{"formula": "monoclinic Cl8SbTa", "sg": "P2", "xc": "HSE06@PBE", "theoretical minimum direct band gap [eV]": 3.084}
{"formula": "trigonal Cs2F6Sn", "sg": "P-3m1", "xc": "HSE06@PBE", "theoretical energy band gap [eV]": 7.9}
{"formula": "monoclinic Mg6Se8SnZn", "sg": "C2/m", "case": "(001) plane strained biaxially by -3%", "xc": "PBE", "cell parameter a [Å]": 13.24, "length of lattice vector b [Å]": 7.640, "length of lattice vector c [Å]": 6.931, "mass per unit volume [g/cm3]": 4.804, "⟨dNN⟩ [Å]": 2.714, "distance from selenium to the closest atom in its first coordination shell [Å]": 2.673}
{"formula": "BaSe3", "sg": "P-421m", "case": "+2.25% biaxial strain in the (001) plane", "xc": "WC", "strain-induced change in total energy [meV per atom]": 5.708, "mean biaxial stress (tension positive) [GPa]": 1.623}
{"formula": "orthorhombic GeIr2Si", "sg": "Pmn21", "xc": "PET-OMAD-S (machine-learned potential)", "volume per atom [Å3/atom]": 15}
{"formula": "trigonal ReS3SeTa", "sg": "P3m1", "xc": "PBE+D3(BJ)", "volume per atom [Å3/atom]": 18}
{"formula": "hexagonal S2Sn", "sg": "P63/mmc", "xc": "LDA", "remark": "doubtful", "density of states within about 0.2 eV of the Fermi energy [states/eV per atom]": 0.207}
{"formula": "In2PAs", "sg": "Cm", "xc": "PET-OMAD-S (machine-learned potential)", "volume per atom [Å3/atom]": 27}
{"formula": "GaSb", "sg": "I-4m2", "xc": "r²SCAN", "remark": "doubtful: it includes the strain energy of another functional's geometry", "energy relative to wurtzite [meV per atom]": 291.2}
{"formula": "trigonal GaInO6Sc2", "sg": "P-3m1", "xc": "PW91", "electron effective mass [m_0]": 0.30}
{"formula": "monoclinic FeNbTe4", "sg": "Pm", "xc": "rev-vdW-DF2", "density of states within about 0.4 eV of the Fermi energy [states/eV per atom]": 0.673}
{"formula": "monoclinic F2H4N2Sn", "sg": "C2/m", "case": "+0.75% [001]/[010] shear strain", "xc": "r2SCAN+D3(BJ)", "electron effective mass [m_0]": 0.41}
{"formula": "18R-SZn", "case": "+1% strain along [0001], no Poisson relaxation", "experiment": "unstrained SZn (phase not stated): band gap 3.8 eV (298 K)", "xc": "PBEsol", "theoretical energy band gap [eV]": 2.0}
{"formula": "monoclinic CdO4Sn2Zn", "sg": "Pm", "xc": "MACE-MPA-0 (machine-learned potential)", "volume per atom [Å3/atom]": 16}
{"formula": "monoclinic GeSi7Ti4", "sg": "C2", "case": "+1.2% [001]/[010] shear strain", "xc": "r²SCAN", "density of states within about 0.4 eV of the Fermi energy [states/eV per atom]": 0.337, "strain-induced change in total energy [meV per atom]": 0.460, "τ [GPa]": 0.883}
{"formula": "cubic CaO3Zr", "sg": "Pm-3m", "case": "at 1.5 GPa", "xc": "PBEsol", "min. optical phonon freq. at Γ (imag. as negative) [cm-1]": -182.7}
{"formula": "zinc-blende GaAs", "sg": "F-43m", "experiment": "formation enthalpy -71 kJ/mol (298 K)", "xc": "LDA", "formation energy from the elements [eV/atom]": -0.3}
{"formula": "hexagonal PdS2", "sg": "P63/mmc", "xc": "MACE-MPA-0 (machine-learned potential)", "remark": "doubtful: it includes the strain energy of another functional's geometry", "relative total energy (Pbca phase taken as zero) [meV per atom]": 225.7}
{"formula": "orthorhombic Al2Li3Pd3", "sg": "Pmm2", "xc": "PET-OMat-S (machine-learned potential)", "bulk modulus K [GPa]": 91}
{"formula": "BaTi2Sb2S", "sg": "P4/mmm", "case": "+0.8% uniaxial strain along [001]", "xc": "PBEsol", "net magnetization [μB per atom]": 0.3}
{"formula": "C", "case": "ultrathin sheet, -1% in-plane uniaxial strain perpendicular to the shortest lattice vector", "xc": "non-SCC DFTB+LJ (tight binding)", "min. optical phonon freq. at Γ (imag. as negative) [cm-1]": 833.3}
{"formula": "trigonal AsNaSeTe", "sg": "P3m1", "xc": "PBEsol", "directionally averaged hole effective mass (harmonic mean) [m_0]": 0.180}
{"formula": "trigonal Mo2SSe7W2", "sg": "P3m1", "case": "(0001) plane strained biaxially by -2.4%", "xc": "PET-OMAD-S+D3(BJ) (machine-learned potential)", "volume per atom [Å3/atom]": 18}
{"formula": "tetragonal NNbTa", "sg": "P4/nmm", "case": "(110) plane strained biaxially by -2%", "xc": "PBEsol", "cell parameter a [Å]": 3.113, "length of lattice vector c [Å]": 7.753, "mass per unit volume [g/cm3]": 12.73, "⟨dNN⟩ [Å]": 2.170, "distance from niobium to the closest atom in its first coordination shell [Å]": 2.171, "maximum distance from Nb to its first-shell neighbors [Å]": 2.171}
{"formula": "trigonal AgPtSn2", "sg": "P-3m1", "xc": "r²SCAN", "remark": "doubtful: it includes the strain energy of another functional's geometry", "formation energy from the elements [eV/atom]": -0.3}
{"formula": "HfTaNb2N4", "sg": "P-6m2", "case": "P-6m2 order with 40% unlike pairs", "xc": "PBE", "volume per atom [Å3/atom]": 11}
{"formula": "CaPbCl4", "sg": "P4/nmm", "xc": "LDA", "directionally averaged hole effective mass (harmonic mean) [m_0]": 1.791}
{"formula": "Ni2Cu3", "sg": "C2/m", "xc": "EAM (force field)", "volume per atom [Å3/atom]": 12}
{"formula": "Ni6MoSi6", "sg": "P6/mmm", "case": "-1.2% biaxial strain in the (0001) plane", "xc": "PBE", "remark": "without LO-TO splitting", "highest phonon wavenumber at q = 0 (without LO–TO splitting) [cm-1]": 470}
{"formula": "orthorhombic CoLa2RhZn2", "sg": "Pnma", "xc": "PBE", "cell parameter a [Å]": 7.310, "length of lattice vector b [Å]": 4.036, "length of lattice vector c [Å]": 16.45}
{"formula": "trigonal Cd2SeTe", "sg": "P3m1", "xc": "HSE06", "theoretical minimum direct band gap [eV]": 1.148}
{"formula": "hexagonal AgPbSi", "sg": "P63/mmc", "xc": "PET-MAD-S 1.6 (machine-learned potential)", "formation energy from the elements [eV/atom]": 0.5}